Crystal; Symmetry; System; Theory; Remark; Result; lab value
periclase (magnesium monoxide); -; Mg vacancy defect paired with a H interstitial defect; r2SCAN; -; "pair binding energy for (Vac_{Mg}-H_{i})^{×} from Vac_{Mg}′ + H_{i}^{•} (energy released on pairing) 2.40 eV; pair binding energy for (Vac_{Mg}-H_{i})′ from Vac_{Mg}′′ + H_{i}^{•} (energy released on pairing) 2.82 eV; pair binding energy for (Vac_{Mg}-H_{i})′′′ from Vac_{Mg}′′ + H_{i}′ (energy released on pairing) -0.56 eV"; -
GdV0.5Cr0.5O3; Pnma; random alloy; r2SCAN+U; -; mean atomic volume 11.4 A^3/atom; -
CaZn(CO3)2; R-3; interstitial Zn, in the growth that favours it most; r2SCAN with HSE06 band edges; further charges may be stable; defect formation energy at mid-gap 3.79 eV; -
anti-NiAs-type rhodium monoboride(0001) slab; -; outermost layer half a layer of B, subsurface Rh; r2SCAN; -; work function φ 5.29 eV; -
MnFeO4B(110) slab; Pnma; outermost layer half a layer of O, subsurface O; r2SCAN+U; -; "m_loc of the uppermost O sites 0.19 Bohr magnetons; m_loc of the uppermost Mn sites 3.99 Bohr magnetons; m_loc of the uppermost Fe sites 3.31 Bohr magnetons"; -
Co2YSi(010) slab; Cmcm; outermost layer Si, subsurface 2 Co and, on the other side, outermost layer Y, subsurface Co; r2SCAN; -; "γ_avg 1.88 J/m²; tensile surface stress averaged over both faces and all in-plane directions 0.7 N/m"; -
ZnIn2SnP4; I-42m; Al on Zn's site; r2SCAN with HSE06 band edges; -; "donor level (+/0) above E_v 1.45 eV; donor level (+/0) below E_c 0.01 eV"; -
BaB2Se4; Cccm; Se vacancy defect, site 8k at 0.25 0.25 0.14; r2SCAN+rVV10 with HSE06 band edges; further charges may be stable; "transition level (2+/0) above E_v 1.00 eV; transition level (2+/0) below E_c 1.54 eV"; -
CdBe2Se3; Fdd2; interstitial Be; DD-RSH-CAM; -; "double donor level (2+/+) above E_v 2.77 eV; double donor level (2+/+) below E_c 1.07 eV; donor level (+/0) above E_v 2.78 eV; donor level (+/0) below E_c 1.07 eV; acceptor level (0/−) above E_v 2.95 eV; acceptor level (0/−) below E_c 0.89 eV"; -
brannerite-type magnesium metavanadate; C2/m; F atom occupying an O lattice site, site 4i at 0.35 0 0.89; r2SCAN with HSE06 band edges; -; "zero-phonon line for hole capture in charge state 0 2.64 eV; reorganisation energy λ for hole capture by a centre of charge 0 0.49 eV; average phonon energy for hole capture in charge state 0 95 meV; Huang–Rhys factor S (lower bound, hole capture, q = 0) 5.1; classical NMP hole-capture barrier (initial charge state 0) 2.36 eV; emission peak energy for radiative hole capture in charge state 0 2.15 eV"; -
CdP4 (cadmium tetraphosphide); P2_1/c; C atom occupying a P lattice site, site 4e at 0.4 0.6 0.1; r2SCAN with HSE06 band edges; -; "no. of unpaired electrons for defect charge 0 1; no. of unpaired electrons for defect charge -1 0.00"; -
ZrKCsS3; C2/c; Ba atom occupying a K lattice site, in the growth that favours it most; r2SCAN+rVV10 with HSE06 band edges; further charges may be stable; "defect formation energy ΔH_D,q (q = +1, E_F = E_V) -1.61 eV; defect formation energy ΔH_D,q (q = 0, E_F = E_V) 0.69 eV"; -
Ti5Si3; P63/mcm; (10-11) surface, ending in half a plane of Ti over Si; r2SCAN; -; work function φ 3.55 eV; Ti5Si3 (P63/mcm): work function = 3.71 eV
rock-salt thulium monoarsenide; -; neutral As vacancy defect, As-rich; r2SCAN; -; defect formation energy 3.77 eV; -
PbCl2-type calcium difluoride; -; S atom occupying a F lattice site, site 4c at 0.48 0.25 0.84; r2SCAN with HSE06 band edges; further charges may be stable; "acceptor level (0/−) above E_v 4.65 eV; acceptor level (0/−) below E_c 5.37 eV"; -
zinc-blende cadmium(II) telluride; F-43m; interstitial Au (Au_{i}) diffusion, 1+ charge state; HSE06; -; ΔE_m for 3D migration 0.49 eV; -